{"compound": "MoOF4 adsorbed on Mo(110) precovered with 10.7 CO per nm²", "system": "1.12 nm² cell", "method": "RPBE//rev-vdW-DF2", "remark": "the same calculation in rev-vdW-DF2 missed its lab check on clean surfaces; a ligand has nearly left the adsorbed molecule; it may split as it lands; it binds differently on the clean surface", "adsorption energy difference from the bare surface (positive if weaker) [eV]": 3.06}
{"compound": "Si2 Ti1", "space_group": "Cmcm", "system": "La_Si defect, the lowest of the inequivalent sites, rich limits set by the pure elements or spontaneous vacancies, ignoring other compounds", "method": "RPBE on r²SCAN geometries", "remark": "not checked against measurements", "La impurity formation energy in the Ti-rich limit, referenced to bulk La [eV]": 2.92, "La impurity formation energy in the Si-rich limit, referenced to bulk La [eV]": 3.61}
{"compound": "baddeleyite-type HfO2", "system": "(Sr_Hf + F_i) complex, in its lowest form at each charge", "method": "DFT (r2SCAN)", "remark": "not checked against measurements", "V_rel (q = -3, EF = VBM) [Å^3]": 20.1, "defect relaxation volume in charge state -3 at EF = E_CBM [Å^3]": 17.5, "strain derivative of the defect formation energy, dE_f/dε, for biaxial tension in the (001) plane, q = -3, EF at the VBM [meV/%]": -270, "rate of change of formation energy with axial tensile strain, stress applied along [100] only, charge -3, electron chemical potential at the valence band maximum [meV/%]": -176}
{"compound": "reactant complex of the gas-phase abstraction Pt(CH3)2(cod) + O → Pt(CH2)(CH3)(cod) + OH", "system": "triplet; cod: 1,5-cyclooctadiene", "method": "PW6B95-D3(BJ)//ωB97X-D3(BJ)", "remark": "not checked against measurements", "relative enthalpy ΔH at 298 K (isolated reactants taken as zero) [kJ mol⁻¹]": -76.0}
{"compound": "Zn2SnO4 (P4122) doped to 3.1×10²¹ cm⁻³ with Ce on the Sn sublattice (25% of sites)", "system": "periodic array of neutral dopants, at the undoped r2SCAN lattice, no spin-orbit coupling", "method": "DFT (r2SCAN)", "remark": "not checked against measurements", "doping-induced shift of the lowest sublevel of the split valence band edge [eV]": -0.059, "spectral weight of the lowest sublevel of the split valence band edge [%]": 42, "change in energy with doping of the next-to-lowest level arising from valence band edge splitting [eV]": -0.001, "spectral weight w of the second-lowest-lying state split from the VB edge [%]": 16, "change on doping of the energy of the third-lowest level split off the valence band edge [eV]": 0.077, "spectral weight of the third-lowest component of the split valence band edge [%]": 35}
{"compound": "dissociation of adsorbed SiH3N(CH3)2 into adsorbed SiH2N(CH3)2 and H on Br-covered, Si-terminated tetragonal WSi2(112) (6.4 Br nm⁻²)", "system": "1.24 nm² cell", "method": "harmonic transition-state theory on RPBE//rev-vdW-DF2", "remark": "the surface itself rearranges; the layer has a lower arrangement that the search missed; the layer rearranges into a higher form than its reference, and a lower one may exist; DFT didn't follow the whole path; may be too fast, as any rise to the separated fragments isn't counted; the reactant is unbound in this method, so this means little", "decadic logarithm of the forward rate coefficient in s⁻¹ at 200 °C": -15.1, "decadic logarithm of the forward rate coefficient in s⁻¹ at 300 °C": -10.7, "decadic logarithm of the forward rate coefficient in s⁻¹ at 400 °C": -7.6}
{"compound": "the reaction 12 ScSi(s) + [Sc(N(CH3)2)3]2(g) → 8 ScH2(s) + 6 ScN(s) + 12 SiC(s) + 10 H2(g)", "method": "RPBE//rev-vdW-DF2", "remark": "this method missed its lab check, putting depositions too far uphill", "reaction energy (electronic) [eV]": -9.55, "Gibbs free energy change at 200 °C for gaseous reactants and products each at 1 bar [eV]": -16.12, "Gibbs free energy change at 300 °C for gaseous reactants and products each at 1 bar [eV]": -16.69, "Gibbs free energy change at 400 °C for gaseous reactants and products each at 1 bar [eV]": -17.31}
{"compound": "3-atom Mn cluster on θ-TaN(0001) with a full layer of NH in the sites of the next N", "method": "DFT (PBEsol)", "remark": "an idealized termination; the same calculation in r2SCAN+rVV10 missed its lab check; reactions weren't searched for, so a lower one may exist", "energy difference E(surface bonds broken) − E(lowest intact form) [eV]": -2.02}
{"compound": "reactant complex (RC) for Al(CH3)2Cl + (CH3)2NNH2 → Al(CH3N(CH3)NH)(CH3)Cl + CH4 (protolysis, gas phase)", "system": "singlet", "method": "r²SCAN-D4//ωB97X-D3(BJ)", "remark": "not checked against measurements", "relative enthalpy ΔH at 298 K (isolated reactants taken as zero) [kJ mol⁻¹]": -133.6}
{"compound": "homogeneous gas-phase protolytic reaction between AlH(CH3)(NH2) and NH3 producing AlH(NH2)2 and CH4", "method": "CCSD(T)//ωB97X-D3(BJ)", "remark": "the same calculation in ωB97M-V missed its lab check on activation energies", "activation enthalpy ΔH‡ at 298 K for the singlet pathway from isolated reactants [kJ mol⁻¹]": 42.3}
{"compound": "O interstitial near the amorphous Al2O3/amorphous SiO2 interface", "system": "2.0 Å into the amorphous Al2O3 from interface 1, bonded to 1 Al + 1 O at charge +1, bonded to 3 Al at charge -2, Fermi level at the VBM of amorphous Al2O3, against O2 molecules", "method": "DFT (r2SCAN)", "remark": "one site in one model; includes a wider rearrangement of the stack; not converged with the cell's size; its depth differs with its charge; not checked against measurements", "formation energy (q = -1) [eV]": 0.88, "formation energy (q = -2) [eV]": 1.65}
{"compound": "Bi3 Sb1 Te6", "space_group": "R-3m", "system": "Sn_Te defect, an ordered alloy, on the 6c site with 3 Bi neighbours at a mean 3.07 Å", "method": "r²SCAN+rVV10 with HSE06 band edges", "remark": "a charge may not be stable; a further charge may be stable; this method missed its lab check", "q_max (stable charge states) [e]": 4}
{"compound": "aqueous conversion of [Ta(C2H2O3)(OH)4]⁻ (distorted octahedral, singlet, ligand bound by 1 alcohol O and 1 carboxyl O) to [TaO(C2H2O3)(OH)2]⁻ (square pyramidal, singlet, ligand bound by 1 alcohol O and 1 carboxyl O)", "system": "balanced by liquid water; ligand, in any protonation state: glycolate", "method": "LC-ωPBE-D3(BJ)/SMD//B3LYP-D4 with no outer waters", "remark": "not checked against measurements", "Gibbs energy change under standard-state conditions at 25 °C [kJ mol⁻¹]": 9.5}
{"compound": "bixbyite In2O3", "space_group": "Ia-3", "system": "Al on In's site next to Mo on In's site, charge +2, spin 1/2, on the In site with 6 O at a mean 2.18 Å and the In site with 6 O at a mean 2.19 Å, about C1 symmetry, nucleus: O with 1 Mo at 1.94 Å and 3 In at 2.28 to 2.38 Å, 1.94 Å from the atom with the most spin", "method": "PBEsol on HSE06 geometries", "Fermi contact hyperfine coupling a_iso of ¹⁷O [MHz]": -5.66, "¹⁷O dipolar hyperfine coupling T (A∥ = a_iso + 2T) [MHz]": -6.27, "¹⁷O NQCC [MHz]": 1.90, "site spin magnetisation (Voronoi-cell integration) [electrons]": 0.045}
{"compound": "N vacancy with added 2 H near the interface of pseudomorphic Al0.25Ga0.75N on GaN(0001)", "system": "1.6 Å into the GaN from interface 1, the Ga face, (0001), of GaN against Al0.25Ga0.75N", "method": "hybrid DFT (HSE06)", "remark": "one site in one model; a metastable level; the passivant doesn't stay bonded at the defect; its depth differs with its charge; this method missed its lab check", "trap energy ET − EV for the +3/+2 transition, with respect to the GaN valence band [eV]": 2.26}
{"compound": "polar Pca2_1 Hf0.5Zr0.5O2(001) slab between two RuAl(110) electrodes held at the same potential", "system": "8 cation planes thick, ordered alloy, CsCl-type RuAl strained to fit the film, abrupt single-domain model, polarization counted from cubic fluorite, with 1/2 O removed and 1/2 F added for each outermost cation at its top interface, polarized toward the top interface", "method": "PBEsol with a finer k-mesh on r²SCAN+rVV10 geometries", "remark": "not checked against measurements; includes any change in the interface's reconstruction", "energy change from the stoichiometric interface (relative to O2 and F2 at 0 K, uncorrected) [eV per O replaced]": -0.11}
{"compound": "an As vacancy with added F near the interface of Al2O3 on Ga-terminated GaAs(001)", "system": "1.7 Å into the GaAs from interface 1, the upper cation-terminated (001) face of GaAs against Al2O3", "method": "HISS", "remark": "one site in one model; the defect moves or rebonds away from this site; includes a wider rearrangement of the stack; a lower state of another sort isn't counted; its depth differs with its charge; not checked against measurements", "energy cost of removing the bound F as a free atom with EF at mid-gap of GaAs [eV]": 5.19}
{"compound": "clean (11-20) surface of GaN", "system": "neutral S atom on N's site, 1.14 nm² cell", "method": "HSE06-D3(BJ)//r²SCAN+rVV10", "remark": "r2SCAN+rVV10 missed its lab check; its electronic state is in doubt; may include the trapping of the dopant's carrier", "ΔE_seg, 5th atomic layer → surface layer (< 0 if favourable) [eV]": -2.67, "ΔE(5→2) for segregation between atomic layers (negative if favourable) [eV]": -1.24, "ΔE_seg from the 5th to the 3rd atomic layer (negative favours segregation) [eV]": -0.61, "5th-to-4th-layer segregation energy (negative if favourable) [eV]": -0.35}
{"compound": "gas-phase ion-pair formation e⁻ + SnMe(NMe2)2 → SnMe(NMe2)⁻ + NMe2⁺ (rearranged) + e⁻", "method": "PBE0-D3(BJ)//ωB97X-D3(BJ)", "remark": "not checked against measurements", "thermodynamic threshold energy at 0 K [eV]": 6.42}
{"compound": "clean (110) surface of AlAs", "system": "reaction AsH2C(CH3)3(g) → AsH2* + C(CH3)3* (dissociative adsorption; AsH2 goes to the As atom and C(CH3)3 to the Al atom) at two bonded surface atoms (bare Al and bare As), 1.36 nm² cell", "method": "r²SCAN+rVV10", "interatomic distance of the newly created As-As bond in the reaction product [Å]": 2.45, "r(C-Al), bond formed, in the product geometry [Å]": 2.01}
{"compound": "unpassivated Si(111)-2×2 with adatoms and rest atoms", "system": "etch step CF3I(g) → CF3 (on 1 Si) + I (on 1 Si) (CF3I breaking its C-I bond), 1.54 nm² cell", "method": "rev-vdW-DF2//r²SCAN+rVV10", "remark": "not checked against measurements", "Ea from the adsorbed state [eV]": 0.28, "transition state energy with respect to the separated reactants [eV]": -0.28, "activation barrier in the reverse direction [eV]": 2.62}
{"compound": "bare hexagonal La2O3(0001) surface", "system": "S atom (in SH; bonded to H, and to 3 La of the surface) of reacted H2S (split into SH (on La) and H (on O)), coverage 0.83 per nm²", "method": "PBEsol ΔSCF on r²SCAN+rVV10 geometries", "remark": "its lab check passed, but had no case like this; other products may be lower; a little less sure, as it converged slowly", "S 2p3/2 binding energy (referenced to the vacuum level of the adsorbate-free surface, calibrated to one measured line) [eV]": 166.13}
{"compound": "a Ge vacancy near the interface of GeO2 on Ge(001)", "system": "5.1 Å into the Ge from interface 1, at a site bonded to 4 Ge", "method": "TASK", "remark": "one site in one model; not converged with the cell's size; the same calculation in HSE06 missed its lab check", "effective correlation energy U (negative for negative-U behavior), charge state 0 [eV]": 0.58, "effective correlation energy U (negative for negative-U behavior), charge state -1 [eV]": 0.14, "effective correlation energy U (negative for negative-U behavior), charge state -2 [eV]": 0.51}
{"compound": "As vacancy near the pseudomorphic In0.5Ga0.5As/InP(001) interface", "system": "9.6 Å into the In0.5Ga0.5As from interface 2, at a site bonded to 2 Ga + 2 In", "method": "hybrid DFT (HSE06)", "remark": "one site in one model", "net spin moment, q = 0 [μ_B]": 1, "shortest In···In separation across the vacancy, charge state 0 [Å]": 3.01, "Hirshfeld spin moment of the Ga atom carrying the most spin, charge state 0 [μ_B]": 0.34}